DFT results

| Formula | System | Theory | Remark | Activation energy E_a with respect to the adsorbed reactant state [eV] |
|---|---|---|---|---|
| single-silanol-terminated (101) surface of α-cristobalite SiO2 with a hydroxyl density of 4.9 nm⁻² | etch step (*O)3TiF + HF(g) + H2O(g) → (*O)2TiF2···*OH + H2O(g) (HF adding across the Ti-O back bond, with H2O as the proton's relay; Ti in place of the reacting Si atom), 1.63 nm² cell | HSE06-D3(BJ)//r2SCAN+rVV10 with a CCSD(T) cluster correction | r2SCAN+rVV10 missed its lab check on barriers; a lower adsorbed state, with the proton already passed, may exist | 0.28 |